Simulation summary

Rb3TlO3 (space group P2_1/c, No. 14), valence-band holes by HSE06 + spin-orbit coupling (remark: The holes are so heavy that they may hop rather than move in bands, which the calculation assumes) => Seebeck coefficient at 900 K and a carrier concentration of 1e+18 cm⁻³ 845 μV/K, Seebeck coefficient at 900 K and a carrier concentration of 1e+19 cm⁻³ 647 μV/K, Seebeck coefficient at 900 K and a carrier concentration of 1e+20 cm⁻³ 449 μV/K, Seebeck coefficient at 900 K and a carrier concentration of 1e+21 cm⁻³ 252 μV/K
Bi3TaO7 (space group C2221), electrons by r²SCAN + spin-orbit coupling => Seebeck coefficient at 900 K and a carrier concentration of 1e+18 cm⁻³ -751 μV/K, Seebeck coefficient at 900 K and a carrier concentration of 1e+19 cm⁻³ -553 μV/K, Seebeck coefficient at 900 K and a carrier concentration of 1e+20 cm⁻³ -354 μV/K, Seebeck coefficient at 900 K and a carrier concentration of 1e+21 cm⁻³ -158 μV/K
trirubidium arsenide (space group P6_3/mmc, No. 194), valence-band holes by r²SCAN + spin-orbit coupling (remark: The undoped crystal's own electrons and holes change the coefficient by 10 μV/K or more up to 10¹⁹ per cm³ at 300 K, up to 10²⁰ at 600 K and up to 10²¹ at 900 K, and the second set's often at heavier doping and lower temperature too. Those values, of which some even have their sign reversed, hang on the gap, and on giving electrons and holes the same relaxation time. r2SCAN usually makes a gap too narrow. HSE06 gives these bands a gap of 0.39 eV) => Seebeck coefficient at 900 K and a carrier concentration of 1e+18 cm⁻³ -127 μV/K, Seebeck coefficient at 900 K and a carrier concentration of 1e+19 cm⁻³ -127 μV/K, Seebeck coefficient at 900 K and a carrier concentration of 1e+20 cm⁻³ -69 μV/K, Seebeck coefficient at 900 K and a carrier concentration of 1e+21 cm⁻³ 186 μV/K
Ca2ZnP2 (space group Cmc2_1, No. 36), valence-band holes by r²SCAN + spin-orbit coupling => Seebeck coefficient at 900 K and a carrier concentration of 1e+18 cm⁻³ 655 μV/K, Seebeck coefficient at 900 K and a carrier concentration of 1e+19 cm⁻³ 460 μV/K, Seebeck coefficient at 900 K and a carrier concentration of 1e+20 cm⁻³ 272 μV/K, Seebeck coefficient at 900 K and a carrier concentration of 1e+21 cm⁻³ 122 μV/K
CdPd3O4 (space group Pm-3n), holes by r²SCAN + spin-orbit coupling (remark: The undoped crystal's own electrons and holes change the coefficient by 10 μV/K or more up to 10²⁰ per cm³ at 300 K, up to 10²¹ at 600 K and up to 10²¹ at 900 K, and the second set's often at heavier doping and lower temperature too. Those values, of which some even have their sign reversed, hang on the overlap, and on giving electrons and holes the same relaxation time. r2SCAN can close a real gap) => Seebeck coefficient at 900 K and a carrier concentration of 1e+18 cm⁻³ 25 μV/K, Seebeck coefficient at 900 K and a carrier concentration of 1e+19 cm⁻³ 25 μV/K, Seebeck coefficient at 900 K and a carrier concentration of 1e+20 cm⁻³ 32 μV/K, Seebeck coefficient at 900 K and a carrier concentration of 1e+21 cm⁻³ 81 μV/K
natroxalate (sodium ethanedioate), valence-band holes by r²SCAN + spin-orbit coupling (remark: The holes are so heavy that they may hop rather than move in bands, which the calculation assumes) => Seebeck coefficient at 900 K and a carrier concentration of 1e+18 cm⁻³ 874 μV/K, Seebeck coefficient at 900 K and a carrier concentration of 1e+19 cm⁻³ 676 μV/K, Seebeck coefficient at 900 K and a carrier concentration of 1e+20 cm⁻³ 477 μV/K, Seebeck coefficient at 900 K and a carrier concentration of 1e+21 cm⁻³ 277 μV/K
Bi2AsS2 (space group C2/m), electrons by HSE06 + spin-orbit coupling => Seebeck coefficient at 900 K and a carrier concentration of 1e+18 cm⁻³ -36 μV/K, Seebeck coefficient at 900 K and a carrier concentration of 1e+19 cm⁻³ -79 μV/K, Seebeck coefficient at 900 K and a carrier concentration of 1e+20 cm⁻³ -174 μV/K, Seebeck coefficient at 900 K and a carrier concentration of 1e+21 cm⁻³ -76 μV/K
RbBiSiS4 (space group P2_1/c, No. 14), CB electrons by r²SCAN + spin-orbit coupling => Seebeck coefficient at 900 K and a carrier concentration of 1e+18 cm⁻³ -665 μV/K, Seebeck coefficient at 900 K and a carrier concentration of 1e+19 cm⁻³ -467 μV/K, Seebeck coefficient at 900 K and a carrier concentration of 1e+20 cm⁻³ -270 μV/K, Seebeck coefficient at 900 K and a carrier concentration of 1e+21 cm⁻³ -83 μV/K
TiSiO4 (space group F-43m), holes by HSE06 + spin-orbit coupling => Seebeck coefficient at 900 K and a carrier concentration of 1e+18 cm⁻³ 844 μV/K, Seebeck coefficient at 900 K and a carrier concentration of 1e+19 cm⁻³ 646 μV/K, Seebeck coefficient at 900 K and a carrier concentration of 1e+20 cm⁻³ 447 μV/K, Seebeck coefficient at 900 K and a carrier concentration of 1e+21 cm⁻³ 249 μV/K
PrAgSn (space group P63mc), electrons by HSE06 => Seebeck coefficient at 900 K and a carrier concentration of 1e+18 cm⁻³ -27 μV/K, Seebeck coefficient at 900 K and a carrier concentration of 1e+19 cm⁻³ -27 μV/K, Seebeck coefficient at 900 K and a carrier concentration of 1e+20 cm⁻³ -32 μV/K, Seebeck coefficient at 900 K and a carrier concentration of 1e+21 cm⁻³ -45 μV/K
reidite (ZrSiO4) (space group I41/a), holes by r²SCAN + spin-orbit coupling => Seebeck coefficient at 900 K and a carrier concentration of 1e+18 cm⁻³ 850 μV/K, Seebeck coefficient at 900 K and a carrier concentration of 1e+19 cm⁻³ 652 μV/K, Seebeck coefficient at 900 K and a carrier concentration of 1e+20 cm⁻³ 454 μV/K, Seebeck coefficient at 900 K and a carrier concentration of 1e+21 cm⁻³ 259 μV/K
Cu2BeSnS4 (space group I-42m, No. 121), CB electrons by HSE06 + spin-orbit coupling => Seebeck coefficient at 900 K and a carrier concentration of 1e+18 cm⁻³ -567 μV/K, Seebeck coefficient at 900 K and a carrier concentration of 1e+19 cm⁻³ -377 μV/K, Seebeck coefficient at 900 K and a carrier concentration of 1e+20 cm⁻³ -214 μV/K, Seebeck coefficient at 900 K and a carrier concentration of 1e+21 cm⁻³ -86 μV/K
lithium zinc antimonide (space group F-43m, No. 216), valence-band holes by HSE06 + spin-orbit coupling => Seebeck coefficient at 900 K and a carrier concentration of 1e+18 cm⁻³ 541 μV/K, Seebeck coefficient at 900 K and a carrier concentration of 1e+19 cm⁻³ 348 μV/K, Seebeck coefficient at 900 K and a carrier concentration of 1e+20 cm⁻³ 172 μV/K
calcium titanium trioxide (space group Imma, No. 74), CB electrons by HSE06 + spin-orbit coupling => Seebeck coefficient at 900 K and a carrier concentration of 1e+18 cm⁻³ -755 μV/K, Seebeck coefficient at 900 K and a carrier concentration of 1e+19 cm⁻³ -557 μV/K, Seebeck coefficient at 900 K and a carrier concentration of 1e+20 cm⁻³ -361 μV/K, Seebeck coefficient at 900 K and a carrier concentration of 1e+21 cm⁻³ -182 μV/K
BaSn2 (space group P-3m1, No. 164), CB electrons by r²SCAN + spin-orbit coupling (remark: The undoped crystal's own electrons and holes change the coefficient by 10 μV/K or more up to 10²⁰ per cm³ at 300 K, up to 10²⁰ at 600 K and up to 10²⁰ at 900 K, and the second set's often at heavier doping and lower temperature too. Those values, of which some even have their sign reversed, hang on the overlap, and on giving electrons and holes the same relaxation time. r2SCAN can close a real gap. HSE06 gives these bands no gap) => Seebeck coefficient at 900 K and a carrier concentration of 1e+18 cm⁻³ -11 μV/K, Seebeck coefficient at 900 K and a carrier concentration of 1e+19 cm⁻³ -19 μV/K, Seebeck coefficient at 900 K and a carrier concentration of 1e+20 cm⁻³ -90 μV/K, Seebeck coefficient at 900 K and a carrier concentration of 1e+21 cm⁻³ -111 μV/K
BaAg2SnS4 (space group I222), electrons by HSE06 + spin-orbit coupling => Seebeck coefficient at 900 K and a carrier concentration of 1e+18 cm⁻³ -494 μV/K, Seebeck coefficient at 900 K and a carrier concentration of 1e+19 cm⁻³ -299 μV/K, Seebeck coefficient at 900 K and a carrier concentration of 1e+20 cm⁻³ -128 μV/K
HgGeTe (space group P3m1, No. 156), valence-band holes by r²SCAN + spin-orbit coupling (remark: The undoped crystal's own electrons and holes change the coefficient by 10 μV/K or more up to 10²¹ per cm³ at 300 K, up to 10²¹ at 600 K and up to 10²¹ at 900 K, and the second set's often at heavier doping and lower temperature too. Those values, of which some even have their sign reversed, hang on the overlap, and on giving electrons and holes the same relaxation time. r2SCAN can close a real gap. HSE06 gives these bands no gap) => Seebeck coefficient at 900 K and a carrier concentration of 1e+18 cm⁻³ -15 μV/K, Seebeck coefficient at 900 K and a carrier concentration of 1e+19 cm⁻³ -14 μV/K, Seebeck coefficient at 900 K and a carrier concentration of 1e+20 cm⁻³ -14 μV/K, Seebeck coefficient at 900 K and a carrier concentration of 1e+21 cm⁻³ -11 μV/K
rocksalt samarium monobismuthide, CB electrons by HSE06 => Seebeck coefficient at 900 K and a carrier concentration of 1e+18 cm⁻³ -12 μV/K, Seebeck coefficient at 900 K and a carrier concentration of 1e+19 cm⁻³ -12 μV/K, Seebeck coefficient at 900 K and a carrier concentration of 1e+20 cm⁻³ -13 μV/K, Seebeck coefficient at 900 K and a carrier concentration of 1e+21 cm⁻³ -24 μV/K
Y2MgF8 (space group C2/m, No. 12), valence-band holes by r²SCAN + spin-orbit coupling (remark: The holes are so heavy that they may hop rather than move in bands, which the calculation assumes) => Seebeck coefficient at 900 K and a carrier concentration of 1e+18 cm⁻³ 875 μV/K, Seebeck coefficient at 900 K and a carrier concentration of 1e+19 cm⁻³ 677 μV/K, Seebeck coefficient at 900 K and a carrier concentration of 1e+20 cm⁻³ 478 μV/K, Seebeck coefficient at 900 K and a carrier concentration of 1e+21 cm⁻³ 279 μV/K
CuGa5S8 (space group P-42m), electrons by r²SCAN + spin-orbit coupling => Seebeck coefficient at 900 K and a carrier concentration of 1e+18 cm⁻³ -511 μV/K, Seebeck coefficient at 900 K and a carrier concentration of 1e+19 cm⁻³ -321 μV/K, Seebeck coefficient at 900 K and a carrier concentration of 1e+20 cm⁻³ -174 μV/K
CaAl2Si2-type BaCd2As2 (space group P-3m1), electrons by r²SCAN + spin-orbit coupling (remark: The undoped crystal's own electrons and holes change the coefficient by 10 μV/K or more up to 10¹⁸ per cm³ at 900 K, and the second set's often at heavier doping and lower temperature too. Those values hang on the gap, and on giving electrons and holes the same relaxation time. r2SCAN usually makes a gap too narrow. HSE06 gives these bands a gap of 0.88 eV) => Seebeck coefficient at 900 K and a carrier concentration of 1e+18 cm⁻³ -393 μV/K, Seebeck coefficient at 900 K and a carrier concentration of 1e+19 cm⁻³ -307 μV/K, Seebeck coefficient at 900 K and a carrier concentration of 1e+20 cm⁻³ -132 μV/K
InSbS4 (space group P2/m, No. 10), CB electrons by HSE06 + spin-orbit coupling => Seebeck coefficient at 900 K and a carrier concentration of 1e+18 cm⁻³ -606 μV/K, Seebeck coefficient at 900 K and a carrier concentration of 1e+19 cm⁻³ -426 μV/K, Seebeck coefficient at 900 K and a carrier concentration of 1e+20 cm⁻³ -234 μV/K, Seebeck coefficient at 900 K and a carrier concentration of 1e+21 cm⁻³ -91 μV/K
LaIrGe3 (space group I4mm, No. 107), CB electrons by HSE06 + spin-orbit coupling => Seebeck coefficient at 900 K and a carrier concentration of 1e+18 cm⁻³ 2 μV/K, Seebeck coefficient at 900 K and a carrier concentration of 1e+19 cm⁻³ 2 μV/K, Seebeck coefficient at 900 K and a carrier concentration of 1e+20 cm⁻³ 2 μV/K, Seebeck coefficient at 900 K and a carrier concentration of 1e+21 cm⁻³ 0 μV/K
shortite Na2Ca2(CO3)3, valence-band holes by HSE06 + spin-orbit coupling => Seebeck coefficient at 900 K and a carrier concentration of 1e+18 cm⁻³ 772 μV/K, Seebeck coefficient at 900 K and a carrier concentration of 1e+19 cm⁻³ 574 μV/K, Seebeck coefficient at 900 K and a carrier concentration of 1e+20 cm⁻³ 376 μV/K, Seebeck coefficient at 900 K and a carrier concentration of 1e+21 cm⁻³ 182 μV/K
Y2GeNbN5 (space group Cmc2_1, No. 36), CB electrons by r²SCAN + spin-orbit coupling (remark: The undoped crystal's own electrons and holes change the coefficient by 10 μV/K or more up to 10¹⁸ per cm³ at 600 K and up to 10¹⁹ at 900 K, and the second set's often at heavier doping and lower temperature too. Those values hang on the gap, and on giving electrons and holes the same relaxation time. r2SCAN usually makes a gap too narrow. HSE06 gives these bands a gap of 1.09 eV) => Seebeck coefficient at 900 K and a carrier concentration of 1e+18 cm⁻³ -245 μV/K, Seebeck coefficient at 900 K and a carrier concentration of 1e+19 cm⁻³ -357 μV/K, Seebeck coefficient at 900 K and a carrier concentration of 1e+20 cm⁻³ -201 μV/K, Seebeck coefficient at 900 K and a carrier concentration of 1e+21 cm⁻³ -58 μV/K
Zn3(AsO4)2·8H2O (space group C2/m, No. 12), valence-band holes by r²SCAN + spin-orbit coupling (remark: The holes are so heavy that they may hop rather than move in bands, which the calculation assumes) => Seebeck coefficient at 900 K and a carrier concentration of 1e+18 cm⁻³ 815 μV/K, Seebeck coefficient at 900 K and a carrier concentration of 1e+19 cm⁻³ 617 μV/K, Seebeck coefficient at 900 K and a carrier concentration of 1e+20 cm⁻³ 419 μV/K, Seebeck coefficient at 900 K and a carrier concentration of 1e+21 cm⁻³ 222 μV/K
Ca2GeS3 (space group Immm, No. 71), valence-band holes by HSE06 + spin-orbit coupling => Seebeck coefficient at 900 K and a carrier concentration of 1e+18 cm⁻³ 724 μV/K, Seebeck coefficient at 900 K and a carrier concentration of 1e+19 cm⁻³ 526 μV/K, Seebeck coefficient at 900 K and a carrier concentration of 1e+20 cm⁻³ 327 μV/K, Seebeck coefficient at 900 K and a carrier concentration of 1e+21 cm⁻³ 126 μV/K
La3YSc4O12 (space group Pm, No. 6), valence-band holes by HSE06 + spin-orbit coupling => Seebeck coefficient at 900 K and a carrier concentration of 1e+18 cm⁻³ 835 μV/K, Seebeck coefficient at 900 K and a carrier concentration of 1e+19 cm⁻³ 637 μV/K, Seebeck coefficient at 900 K and a carrier concentration of 1e+20 cm⁻³ 439 μV/K, Seebeck coefficient at 900 K and a carrier concentration of 1e+21 cm⁻³ 243 μV/K
Cd4TeSe3 (space group R3m), electrons by HSE06 + spin-orbit coupling => Seebeck coefficient at 900 K and a carrier concentration of 1e+18 cm⁻³ -333 μV/K, Seebeck coefficient at 900 K and a carrier concentration of 1e+19 cm⁻³ -178 μV/K, Seebeck coefficient at 900 K and a carrier concentration of 1e+20 cm⁻³ -62 μV/K
TlLuTe2 (space group R-3m, No. 166), CB electrons by r²SCAN + spin-orbit coupling (remark: The undoped crystal's own electrons and holes change the coefficient by 10 μV/K or more up to 10¹⁸ per cm³ at 600 K and up to 10¹⁹ at 900 K, and the second set's often at heavier doping and lower temperature too. Those values hang on the gap, and on giving electrons and holes the same relaxation time. r2SCAN usually makes a gap too narrow. HSE06 gives these bands a gap of 0.79 eV) => Seebeck coefficient at 900 K and a carrier concentration of 1e+18 cm⁻³ -40 μV/K, Seebeck coefficient at 900 K and a carrier concentration of 1e+19 cm⁻³ -470 μV/K, Seebeck coefficient at 900 K and a carrier concentration of 1e+20 cm⁻³ -330 μV/K, Seebeck coefficient at 900 K and a carrier concentration of 1e+21 cm⁻³ -146 μV/K
scandium sesquiselenide (space group C2/m, No. 12), CB electrons by HSE06 + spin-orbit coupling => Seebeck coefficient at 900 K and a carrier concentration of 1e+18 cm⁻³ -645 μV/K, Seebeck coefficient at 900 K and a carrier concentration of 1e+19 cm⁻³ -449 μV/K, Seebeck coefficient at 900 K and a carrier concentration of 1e+20 cm⁻³ -256 μV/K, Seebeck coefficient at 900 K and a carrier concentration of 1e+21 cm⁻³ -91 μV/K
CsAuTe (space group Pmma), holes by r²SCAN + spin-orbit coupling => Seebeck coefficient at 900 K and a carrier concentration of 1e+18 cm⁻³ 648 μV/K, Seebeck coefficient at 900 K and a carrier concentration of 1e+19 cm⁻³ 453 μV/K, Seebeck coefficient at 900 K and a carrier concentration of 1e+20 cm⁻³ 262 μV/K, Seebeck coefficient at 900 K and a carrier concentration of 1e+21 cm⁻³ 105 μV/K